{"formula": "silver tantalum chloride AgTaCl6", "sg": "R-3", "xc": "DFT (PBEsol)", "G_VRH [GPa]": 9.45, "modulus of elasticity (Hill average) [GPa]": 24.00, "elastic constant C11 [GPa]": 27.28, "elastic constant C12 [GPa]": 8.58, "elastic constant C13 [GPa]": 12.18}
{"formula": "ordered NdP0.5Sb0.5", "sg": "P4/mmm", "xc": "MACE-MPA-0 (machine-learned potential)", "remark": "not the ground state", "G_VRH [GPa]": 43.83, "modulus of elasticity (Hill average) [GPa]": 106.5, "elastic constant C11 [GPa]": 116.3, "elastic constant C12 [GPa]": 51.75, "elastic constant C13 [GPa]": 17.37, "elastic constant C33 [GPa]": 154.3}
{"formula": "Nb4B2SnSe", "sg": "P-6m2", "xc": "MACE-MPA-0 (machine-learned potential)", "G_VRH [GPa]": 80.72, "modulus of elasticity (Hill average) [GPa]": 203.9, "elastic constant C11 [GPa]": 238.9, "elastic constant C12 [GPa]": 65.59, "elastic constant C13 [GPa]": 108.0, "elastic constant C33 [GPa]": 257.7}
{"formula": "ZrAuGa2 intermetallic", "sg": "P4/mmm", "xc": "PET-OMat-S (machine-learned potential)", "G_VRH [GPa]": 45.65, "modulus of elasticity (Hill average) [GPa]": 119.9, "elastic constant C11 [GPa]": 151.0, "elastic constant C12 [GPa]": 95.11, "elastic constant C13 [GPa]": 75.29, "elastic constant C33 [GPa]": 168.8}
{"formula": "Ga4PAs2Sb", "sg": "P-42m", "xc": "PET-OMAD-S (machine-learned potential)", "G_VRH [GPa]": 37.38, "modulus of elasticity (Hill average) [GPa]": 93.37, "elastic constant C11 [GPa]": 96.52, "elastic constant C12 [GPa]": 43.71, "elastic constant C13 [GPa]": 45.47, "elastic constant C33 [GPa]": 95.26}
{"formula": "ordered In0.5Ga1.5AsN", "sg": "Pm", "xc": "PET-OMAD-S (machine-learned potential)", "G_VRH [GPa]": 39.73, "modulus of elasticity (Hill average) [GPa]": 104.6, "highest zone-center phonon frequency of the computed cell [cm^-1]": 535.1, "mixing energy relative to InGa3As4 and InGa3N4 in the Pm structure [meV atom⁻¹]": 199.4, "VRH Poisson's ratio": 0.316, "estimated Vickers hardness (empirical correlation) [GPa]": 5.999}
{"formula": "EuAgTeF", "sg": "P4/nmm", "xc": "DFT (r2SCAN)", "G_VRH [GPa]": 23.40, "modulus of elasticity (Hill average) [GPa]": 61.20, "elastic constant C11 [GPa]": 93.80, "elastic constant C12 [GPa]": 32.37, "elastic constant C13 [GPa]": 41.65, "elastic constant C33 [GPa]": 63.89}
{"formula": "lutetium oxide LuO2", "sg": "C2/m", "xc": "DFT (r2SCAN)", "G_VRH [GPa]": 76.16, "modulus of elasticity (Hill average) [GPa]": 199.4, "VRH Poisson's ratio": 0.309, "vL (polycrystal) [km/s]": 5.421, "isotropic aggregate VS [km/s]": 2.849}
{"formula": "Ti4AuAsO2", "sg": "P-6m2", "xc": "MACE-MPA-0 (machine-learned potential)", "remark": "doubtful: it relaxed to a cell whose proportions differ from the given one's by over 8%", "G_VRH [GPa]": 43.15, "modulus of elasticity (Hill average) [GPa]": 118.6, "elastic constant C11 [GPa]": 192.5, "elastic constant C12 [GPa]": 121.5, "elastic constant C13 [GPa]": 147.9, "elastic constant C33 [GPa]": 215.1}
{"formula": "francium cadmium chloride FrCdCl3", "sg": "P6_3/mmc", "xc": "PET-MAD-S 1.6 (machine-learned potential)", "G_VRH [GPa]": 7.73, "modulus of elasticity (Hill average) [GPa]": 20.25, "elastic constant C11 [GPa]": 31.45, "elastic constant C12 [GPa]": 12.74, "elastic constant C13 [GPa]": 7.39, "elastic constant C33 [GPa]": 42.11}
{"formula": "lanthanum yttrium tantalum oxide La2Y3Ta2O12", "sg": "C2/m", "xc": "SevenNet-l3i5 (machine-learned potential)", "G_VRH [GPa]": 57.38, "modulus of elasticity (Hill average) [GPa]": 151.8, "highest zone-center phonon frequency of the computed cell [cm^-1]": 761.7, "mixing energy relative to La5Ta2O12 and Y5Ta2O12 in the C2/m structure [meV atom⁻¹]": 16.71, "VRH Poisson's ratio": 0.323, "vL (polycrystal) [km/s]": 5.764}
{"formula": "ordered Hg0.5Zn0.5S0.5Te0.5", "sg": "I2_12_12_1", "xc": "DFT-LDA", "G_VRH [GPa]": 21.56, "modulus of elasticity (Hill average) [GPa]": 57.83, "VRH Poisson's ratio": 0.341, "vL (polycrystal) [km/s]": 3.603, "isotropic aggregate VS [km/s]": 1.769, "Debye temperature from elastic constants [K]": 200.6}